With HSE06, we obtain for MoNb$_7$Ti$_4$ (I4/mmm) a computed band gap of 0.00 eV.
With rVV10, we obtain for LuH2I (R-3m) a computed smallest direct gap of 1.997 eV.
With PBEsol, we obtain for ordered Ge$_{0.75}$Si$_{0.25}$ (R3m) (under biaxial strain of +2% in the (0001) plane) an energy relative to the unstrained cell of 9.392 meV/atom and a mean in-plane stress, positive in tension of 3.289 GPa.
Calculations on BiGeTe$_3$ (R$\bar{3}$) with HSE06+D3(BJ) yield a formation energy of -0.18 eV per atom.
With PBEsol, we obtain for InO$_4$ScZn (Imma) a shear modulus (Hill average) of 65.01 GPa, a Young's modulus (Hill average) of 171.1 GPa, a Poisson's ratio (Hill average) of 0.316, a longitudinal speed of sound in a polycrystal of 6.559 km/s and a transverse speed of sound in a polycrystal of 3.402 km/s.
With PBEsol, we obtain for ordered Sr$_{0.5}$Ca$_{0.5}$LiSn (P$\bar{3}$m1) a lowest optical phonon at the zone centre (negative if imaginary) of 70.65 cm⁻¹.
With r2SCAN, we obtain for CaGeO$_5$Zr (C2/c) (under biaxial strain of -1.6% in the (001) plane) a lowest optical phonon at the zone centre (negative if imaginary) of -50.98 cm⁻¹, a mean electronic relative permittivity of 3.635 and a long-wavelength refractive index (mean over directions) of 1.907.
Calculations on BiLi$_9$Sb$_2$ (Immm) with PBEsol (remark: doubtful) yield a mean electronic relative permittivity of 10.77 and a long-wavelength refractive index (mean over directions) of 3.282.